1. GeSi3C3Sn in Pmm2: DFT (PBE) longest Si bond length in the first coordination shell 1.928 angstrom
2. PbCu2S2 in I4/mmm: DFT (PBEsol) bulk modulus B 84 GPa
3. tantalum nitride in P63/mmc, in the HfN lattice: DFT (PBE) calculated bandgap 0.00 eV; vs measured: unstrained TaN (ε, hexagonal, P-62m): band gap = 0 eV (a metal, no gap)
4. GeSi2 in Imma, at 3 GPa: DFT-LDA (remark: doubtful) conduction-band effective mass 0.28 m_e
5. Ba4SrV5O15 in P1: PBE+U cell parameter a 5.732 angstrom, lattice parameter b 5.739 angstrom, lattice parameter c 11.73 angstrom
6. Mg2ZnO3 in P-3m1, -0.8% uniaxial deformation along [0001]: r²SCAN+D4 (remark: without LO-TO splitting) highest optical phonon frequency at Γ 643 cm^-1
7. Bi-2212 (Bi2Sr2CaCu2O8) in I4/mmm, at 4.5 GPa: PBE+D3(BJ) cell parameter a 3.687 angstrom, lattice parameter c 30.19 angstrom, crystal density 7.188 g cm⁻³, average nearest-neighbor distance 2.139 angstrom, shortest Bi–X distance (X in the first shell) 2.056 angstrom, longest Bi bond length in the first coordination shell 2.056 angstrom; vs measured: Bi2Sr2CaCu2O8 (2212, I4/mmm) at ambient pressure: density = 6.4 g/cm³; Bi2Sr2CaCu2O8 (Bi2212, I4/mmm) at ambient pressure: a = 3.814 Å (approximate, pseudo-tetragonal cell)
8. Ca2IrCrO6 in P-1: r2SCAN meta-GGA net magnetization 0.10 μ_B/atom